* UOS(100) surface [No. 129], film thickness 7.5 Å: DFT (PBEsol) mean NN distance 2.359 Å, vertical distance between the film's topmost and bottommost nuclei 5.910 Å, shortest interatomic distance d_min 2.117 Å
* La2AgF8 [C2/m], (010) surface, 5.6 Å film: DFT (r2SCAN) mean NN distance 2.227 Å, vertical distance between the film's topmost and bottommost nuclei 5.638 Å, shortest interatomic distance d_min 2.096 Å
* Ca₃InO(112̄0) surface [No. 194], film thickness 6.8 Å: DFT (r2SCAN) mean NN distance 2.534 Å, vertical distance between the film's topmost and bottommost nuclei 6.756 Å, shortest interatomic distance d_min 2.321 Å
* Rh8Co [I4/mmm], (001) surface, 5.6 Å film: DFT (PBEsol) (remark: not the ground state) mean NN distance 2.571 Å, vertical distance between the film's topmost and bottommost nuclei 3.649 Å, shortest interatomic distance d_min 2.521 Å
* ScIn4N5, (100) film, about 7 Å thick ({310} on the underlying cubic axes), with Al for the outermost In: DFT (PBEsol) mean NN distance 2.067 Å, geometric thickness (center to center of the outermost atoms) 7.425 Å, substituent–host nearest-neighbor distance in the film 1.911 Å
* In₃Ga₂P₂As₃(010) surface [No. 8], film thickness 4.1 Å: hybrid DFT (HSE06) mean NN distance 2.420 Å, vertical distance between the film's topmost and bottommost nuclei 3.113 Å, shortest interatomic distance d_min 2.290 Å
* Cs2CuAuCl6 [I4/mmm], (100) surface, 10.7 Å film: hybrid DFT (HSE06) mean NN distance 2.526 Å, vertical distance between the film's topmost and bottommost nuclei 10.78 Å, shortest interatomic distance d_min 2.126 Å
* Pb₂Sn₂SSe₃(110) surface [No. 99], film thickness 14.9 Å: DFT (PBEsol) mean NN distance 2.800 Å, vertical distance between the film's topmost and bottommost nuclei 11.96 Å, shortest interatomic distance d_min 2.656 Å
* BaMoO4 [P21/m], (001) surface, 14.9 Å film: hybrid DFT (HSE06) mean NN distance 1.887 Å, vertical distance between the film's topmost and bottommost nuclei 12.74 Å, shortest interatomic distance d_min 1.737 Å
* SrAgIn₂Sn(100) surface [No. 107], film thickness 9.2 Å: DFT (PBEsol) mean NN distance 2.907 Å, vertical distance between the film's topmost and bottommost nuclei 7.298 Å, shortest interatomic distance d_min 2.728 Å
* B2 KF(110) surface, film thickness 9.0 Å: hybrid DFT (HSE06) mean NN distance 2.750 Å, vertical distance between the film's topmost and bottommost nuclei 6.791 Å, shortest interatomic distance d_min 2.744 Å
* Ca₂Mn₂P₂N(010) surface [No. 12], film thickness 7.4 Å: DFT (PBEsol) mean NN distance 2.082 Å, vertical distance between the film's topmost and bottommost nuclei 5.655 Å, shortest interatomic distance d_min 1.728 Å
* CePtSi(100) surface [No. 109], film thickness 8.1 Å: DFT (r2SCAN) mean NN distance 2.588 Å, vertical distance between the film's topmost and bottommost nuclei 6.301 Å, shortest interatomic distance d_min 2.368 Å
* BaSrCdPBi [Cmc21], (110) surface, 13.3 Å film: hybrid DFT (HSE06) mean NN distance 2.826 Å, vertical distance between the film's topmost and bottommost nuclei 12.90 Å, shortest interatomic distance d_min 2.560 Å
* rhombohedral NdOF(0001) surface [No. 166], film thickness 6.5 Å: DFT (PBEsol) mean NN distance 2.365 Å, vertical distance between the film's topmost and bottommost nuclei 4.683 Å, shortest interatomic distance d_min 2.333 Å
* Sc₂SnO₂(100) surface [No. 139], film thickness 5.3 Å: DFT (PBEsol) mean NN distance 2.185 Å, vertical distance between the film's topmost and bottommost nuclei 3.795 Å, shortest interatomic distance d_min 1.980 Å
* AlCu(010) surface [No. 11], film thickness 6.0 Å: DFT (r2SCAN) mean NN distance 2.484 Å, vertical distance between the film's topmost and bottommost nuclei 4.059 Å, shortest interatomic distance d_min 2.447 Å
* HfCuSi₂, thin film exposing the (100) face, t ≈ 7 Å, outermost Cu atoms replaced with Ni: DFT (PBEsol) mean NN distance 2.423 Å, geometric thickness (center to center of the outermost atoms) 5.704 Å, substituent–host nearest-neighbor distance in the film 2.210 Å
* Fe₃Al₄(100) surface [No. 139], film thickness 4.5 Å: DFT (PBEsol) mean NN distance 2.472 Å, vertical distance between the film's topmost and bottommost nuclei 3.426 Å, shortest interatomic distance d_min 2.350 Å
* LuScO₂(112̄0) surface [No. 166], film thickness 5.2 Å: DFT (r2SCAN) mean NN distance 2.044 Å, vertical distance between the film's topmost and bottommost nuclei 3.322 Å, shortest interatomic distance d_min 1.983 Å
* TiPdNiAl(110) surface [No. 216], film thickness 12.8 Å: DFT (r2SCAN) mean NN distance 2.544 Å, vertical distance between the film's topmost and bottommost nuclei 10.75 Å, shortest interatomic distance d_min 2.418 Å
* Au₃CuIn, thin film exposing the (100) face, about 8 Å thick, orientation given in the ordered crystal's axes, with gallium in place of the outermost indium: DFT (PBEsol) mean NN distance 2.603 Å, geometric thickness (center to center of the outermost atoms) 6.120 Å, substituent–host nearest-neighbor distance in the film 2.580 Å
* Cd₃Zn₂S₂Se₃(112̄0) surface [No. 160], film thickness 4.1 Å: hybrid DFT (HSE06) mean NN distance 2.406 Å, vertical distance between the film's topmost and bottommost nuclei 2.784 Å, shortest interatomic distance d_min 2.258 Å
* Pt₂SSe₂Te [No. 4], ultrathin sheet, thickness of 4 layers: r2SCAN+rVV10 mean NN distance 2.381 Å, geometric thickness (center to center of the outermost atoms) 14.90 Å, mean spacing of neighbouring layers 4.347 Å
* Pd₆AuZn₂, thin film exposing the (010) face, ~11 Å thick ({001} of the parent tetragonal lattice), outermost Pd replaced by Pt: DFT (PBEsol) mean NN distance 2.656 Å, geometric thickness (center to center of the outermost atoms) 9.154 Å, substituent–host nearest-neighbor distance in the film 2.626 Å
* MnNi₃(100) surface [No. 139], film thickness 3.5 Å: DFT (PBEsol) mean NN distance 2.384 Å, vertical distance between the film's topmost and bottommost nuclei 2.466 Å, shortest interatomic distance d_min 2.347 Å
* L12 TiPd₃(311) surface, film thickness 4.7 Å: DFT (r2SCAN) mean NN distance 2.477 Å, vertical distance between the film's topmost and bottommost nuclei 3.251 Å, shortest interatomic distance d_min 2.371 Å
* Co5CuAl6 [Cmmm], (010) surface, 12.1 Å film: DFT (PBEsol) mean NN distance 2.420 Å, vertical distance between the film's topmost and bottommost nuclei 10.43 Å, shortest interatomic distance d_min 2.348 Å
* WO₂(111) surface [No. 225], film thickness 14.1 Å: DFT (r2SCAN) mean NN distance 2.085 Å, vertical distance between the film's topmost and bottommost nuclei 12.60 Å, shortest interatomic distance d_min 2.022 Å
* Y₃NiIn₂Ga₃(101̄0) surface [No. 189], film thickness 6.1 Å: DFT (r2SCAN) mean NN distance 2.722 Å, vertical distance between the film's topmost and bottommost nuclei 4.762 Å, shortest interatomic distance d_min 2.611 Å
* BaIn4Ge2 [P42/mnm], (001) surface, 6.7 Å film: DFT (r2SCAN) mean NN distance 2.941 Å, vertical distance between the film's topmost and bottommost nuclei 4.591 Å, shortest interatomic distance d_min 2.833 Å
* WRh₃Al₂, thin film exposing the (101) face, ~11 Å thick ({301} of the parent tetragonal lattice), outermost Al replaced by Ga: DFT (PBEsol) mean NN distance 2.530 Å, geometric thickness (center to center of the outermost atoms) 10.19 Å, substituent–host nearest-neighbor distance in the film 2.481 Å